Simulation summary

compound, symmetry, system, method, remark, result
lone magnesium atom on a free-standing one-layer h-BN membrane with a 21.8° pentagon/heptagon tilt grain boundary of the N-N bonded type, -, -, rev-vdW-DF2 on r2SCAN+rVV10 geometries, the same calculation in r2SCAN+rVV10 missed its lab check, "binding energy (at its deepest site, against the free atom, positive if bound) 0.16 eV; energy relative to an adatom on the pristine sheet (at its deepest site) -0.01 eV"
Cu, #225, "Si_Cu–P_Cu defect pair, cell with 108 lattice sites, actual separation 2.89 Å, nominal site separation 2.53 Å, 4 mutual host neighbours", PBEsol on rescaled r2SCAN geometries, the same calculation in r2SCAN missed its lab check on indium's pairs in Cu and Ag, binding energy (positive if they attract) -0.207 eV
one Al atom on free-standing pristine monolayer 1H-WS2, -, -, HSE06+rVV10 on r2SCAN+rVV10 geometries, the same calculation in r2SCAN+rVV10 missed its lab check, "binding energy (at its deepest site, against the free atom, positive if bound) 1.16 eV; energy relative to the free atom (at the transition state for passing through) 2.88 eV"
"isolated Ir atom on defective free-standing ML 1H-NbS2 (one V_S, upper S sublayer)", -, -, RPBE on rev-vdW-DF2 geometries, the same calculation in r2SCAN+rVV10 missed its lab check, "binding energy (at its deepest site, against the free atom, positive if bound) 5.36 eV; energy relative to the free atom (at the transition state for passing through) -3.63 eV; energy relative to an adatom on the pristine sheet (at its deepest site) -0.66 eV; energy relative to an adatom on the pristine sheet (at the transition state for passing through) 1.08 eV"
"one Cd atom on free-standing single-layer h-BN with a one-ring hole of six atoms, mono-H-terminated at its 6 rim atoms", -, -, HSE06+rVV10 on r2SCAN+rVV10 geometries, the same calculation in r2SCAN+rVV10 missed its lab check, "binding energy (at its deepest site, against the free atom, positive if bound) 0.17 eV; energy relative to the free atom (at the transition state for passing through) 1.91 eV; energy relative to an adatom on the pristine sheet (at its deepest site) -0.01 eV; energy relative to an adatom on the pristine sheet (at the transition state for passing through) 2.07 eV"
Re (single atom) / free-standing pristine 1L 1T-HfS2, -, -, RPBE on r2SCAN+rVV10 geometries, the same calculation in r2SCAN+rVV10 missed its lab check; may not be converged; a second code binds it more weakly, "binding energy (at its deepest site, against the free atom, positive if bound) 3.30 eV; energy relative to the free atom (at the transition state for passing through) -1.64 eV"
Cr adatom on a free-standing 1H-MoSe2 monolayer with a V_Se2 column vacancy (top and bottom Se of the same column missing), -, -, rev-vdW-DF2 on r2SCAN+rVV10 geometries, the same calculation in r2SCAN+rVV10 missed its lab check, "binding energy (at its deepest site, against the free atom, positive if bound) 2.53 eV; energy relative to the free atom (at the transition state for passing through) -1.03 eV; energy relative to an adatom on the pristine sheet (at its deepest site) -1.39 eV; energy relative to an adatom on the pristine sheet (at the transition state for passing through) 0.11 eV"
lone nickel atom on a free-standing one-layer h-BN membrane with a 21.8° pentagon/heptagon tilt grain boundary of the B-B bonded type, -, -, rev-vdW-DF2 on r2SCAN+rVV10 geometries, the same calculation in r2SCAN+rVV10 missed its lab check, "binding energy (at its deepest site, against the free atom, positive if bound) 1.96 eV; energy relative to the free atom (at the transition state for passing through) -0.33 eV; energy relative to an adatom on the pristine sheet (at its deepest site) -0.85 eV; energy relative to an adatom on the pristine sheet (at the transition state for passing through) 0.78 eV"
one zirconium atom on free-standing graphene with a six-atom hole (one ring) whose 6 rim atoms each carry one fluorine atom, -, -, rev-vdW-DF2 on r2SCAN+rVV10 geometries, the same calculation in r2SCAN+rVV10 missed its lab check; a lower state that displaces an atom of the sheet isn't counted, "binding energy (at its deepest site, against the free atom, positive if bound) 2.52 eV; energy relative to an adatom on the pristine sheet (at its deepest site) -0.37 eV"
one Ta atom on free-standing monolayer h-BN with a four-atom hole (one N and its three neighbours) whose 6 rim atoms are replaced by O, -, -, HSE06+rVV10 on r2SCAN+rVV10 geometries, the same calculation in r2SCAN+rVV10 missed its lab check, "binding energy (at its deepest site, against the free atom, positive if bound) 0.92 eV; energy relative to the free atom (at the transition state for passing through) -0.30 eV; energy relative to an adatom on the pristine sheet (at its deepest site) -0.24 eV; energy relative to an adatom on the pristine sheet (at the transition state for passing through) 0.38 eV"
one Hf atom on free-standing graphene with a divacancy whose 4 rim atoms each carry one H, -, -, HSE06+rVV10 on r2SCAN+rVV10 geometries, the same calculation in r2SCAN+rVV10 missed its lab check; a lower state that displaces an atom of the sheet isn't counted, "binding energy (at its deepest site, against the free atom, positive if bound) 3.76 eV; energy relative to an adatom on the pristine sheet (at its deepest site) -2.14 eV"
single Sc atom on freestanding 1T-PtSe2 monolayer with one Se vacancy in the top Se layer, -, -, RPBE on r2SCAN+rVV10 geometries, the same calculation in r2SCAN+rVV10 missed its lab check; a lower state that displaces an atom of the sheet isn't counted, "binding energy (at its deepest site, against the free atom, positive if bound) 5.18 eV; energy relative to an adatom on the pristine sheet (at its deepest site) -1.64 eV"
single Si atom on a freestanding h-BN monolayer with one N vacancy, -, "the relaxed defect's two sides differ, and one is called the upper", HSE06-D3(BJ) on r2SCAN+rVV10 geometries, barely checked against measurements, "binding energy (at its deepest site, against the free atom, positive if bound) 5.10 eV; energy relative to an adatom on the pristine sheet (at its deepest site) -4.32 eV"
"single Ru atom on S-deficient freestanding monolayer 1H-MoS2, two neighbouring S atoms removed from the top surface", -, -, r2SCAN+rVV10, this method missed its lab check, "binding energy (at its deepest site, against the free atom, positive if bound) 5.11 eV; energy relative to the free atom (at the transition state for passing through) -2.06 eV; energy relative to bulk Ru (at its deepest site) 1.56 eV; energy relative to bulk Ru (at the transition state for passing through) 4.61 eV; energy relative to an adatom on the pristine sheet (at its deepest site) -2.26 eV; energy relative to an adatom on the pristine sheet (at the transition state for passing through) 0.79 eV"
one Cs atom on free-standing monolayer 1H-WS2 with one S vacancy in the upper face, -, -, HSE06+rVV10 on r2SCAN+rVV10 geometries, the same calculation in r2SCAN+rVV10 missed its lab check, "binding energy (at its deepest site, against the free atom, positive if bound) 2.95 eV; energy relative to the free atom (at the transition state for passing through) 9.98 eV; energy relative to an adatom on the pristine sheet (at its deepest site) -1.31 eV; energy relative to an adatom on the pristine sheet (at the transition state for passing through) 11.62 eV"
Y adatom on free-standing graphene with a divacancy having 4 edge C atoms substituted by N, -, -, rev-vdW-DF2 on r2SCAN+rVV10 geometries, the same calculation in r2SCAN+rVV10 missed its lab check, "binding energy (at its deepest site, against the free atom, positive if bound) 8.26 eV; energy relative to the free atom (at the transition state for passing through) -5.90 eV; energy relative to an adatom on the pristine sheet (at its deepest site) -6.56 eV; energy relative to an adatom on the pristine sheet (at the transition state for passing through) -4.21 eV"
"one Rh atom on a suspended 1H-MoS2 monolayer having a single upper-face S vacancy, with 4% biaxial tensile strain", -, -, RPBE on r2SCAN+rVV10 geometries, the same calculation in r2SCAN+rVV10 missed its lab check, "binding energy (at its deepest site, against the free atom, positive if bound) 4.27 eV; energy relative to the free atom (at the transition state for passing through) -1.40 eV; energy relative to an adatom on the pristine sheet (at its deepest site) -1.66 eV; energy relative to an adatom on the pristine sheet (at the transition state for passing through) 1.21 eV"
Mo adatom on free-standing graphene with a divacancy having 4 edge C atoms substituted by N, -, -, rev-vdW-DF2 on r2SCAN+rVV10 geometries, the same calculation in r2SCAN+rVV10 missed its lab check, "binding energy (at its deepest site, against the free atom, positive if bound) 6.54 eV; energy relative to the free atom (at the transition state for passing through) -6.05 eV; energy relative to an adatom on the pristine sheet (at its deepest site) -6.18 eV; energy relative to an adatom on the pristine sheet (at the transition state for passing through) -5.69 eV"
"isolated Cr atom on defective free-standing ML 1H-WS2 (one V_S, upper S sublayer)", -, -, RPBE on r2SCAN+rVV10 geometries, the same calculation in r2SCAN+rVV10 missed its lab check, "binding energy (at its deepest site, against the free atom, positive if bound) 2.08 eV; energy relative to the free atom (at the transition state for passing through) 2.21 eV; energy relative to an adatom on the pristine sheet (at its deepest site) -1.54 eV; energy relative to an adatom on the pristine sheet (at the transition state for passing through) 2.75 eV"
one In atom on free-standing monolayer 1H-WSe2 with a vacancy of one W and three of its Se neighbours (cut from the upper face), -, -, HSE06+rVV10 on r2SCAN+rVV10 geometries, the same calculation in r2SCAN+rVV10 missed its lab check, "binding energy (at its deepest site, against the free atom, positive if bound) 2.90 eV; energy relative to the free atom (at the transition state for passing through) -2.33 eV; energy relative to an adatom on the pristine sheet (at its deepest site) -2.02 eV; energy relative to an adatom on the pristine sheet (at the transition state for passing through) -1.45 eV"
W adatom on a free-standing 1H-WSe2 monolayer with a V_Se2 column vacancy (top and bottom Se of the same column missing), -, -, RPBE on r2SCAN+rVV10 geometries, the same calculation in r2SCAN+rVV10 missed its lab check, "binding energy (at its deepest site, against the free atom, positive if bound) 4.26 eV; energy relative to the free atom (at the transition state for passing through) -2.14 eV; energy relative to an adatom on the pristine sheet (at its deepest site) -3.67 eV; energy relative to an adatom on the pristine sheet (at the transition state for passing through) -1.55 eV"
lone manganese adatom on suspended monolayer 1H-TaS2 with a tantalum monovacancy, -, -, RPBE on rev-vdW-DF2 geometries, the same calculation in r2SCAN+rVV10 missed its lab check, "binding energy (at its deepest site, against the free atom, positive if bound) 7.26 eV; energy relative to an adatom on the pristine sheet (at its deepest site) -4.27 eV"
"one Zn atom on suspended single-layer 1T-PtS2 with a closest-spaced pair of V_S, one per face", -, -, RPBE on r2SCAN+rVV10 geometries, the same calculation in r2SCAN+rVV10 missed its lab check; the empty opening is metastable, "binding energy (at its deepest site, against the free atom, positive if bound) 0.94 eV; energy relative to the free atom (at the transition state for passing through) 0.43 eV; energy relative to an adatom on the pristine sheet (at its deepest site) -0.77 eV; energy relative to an adatom on the pristine sheet (at the transition state for passing through) 0.60 eV"
one Ni atom on free-standing monolayer 1H-MoS2 with Re in place of one Mo, -, -, r2SCAN+rVV10, this method missed its lab check, "binding energy (at its deepest site, against the free atom, positive if bound) 3.28 eV; energy relative to the free atom (at the transition state for passing through) -0.33 eV; energy relative to bulk Ni (at its deepest site) 1.57 eV; energy relative to bulk Ni (at the transition state for passing through) 4.52 eV; energy relative to an adatom on the pristine sheet (at its deepest site) 0.00 eV; energy relative to an adatom on the pristine sheet (at the transition state for passing through) 2.95 eV"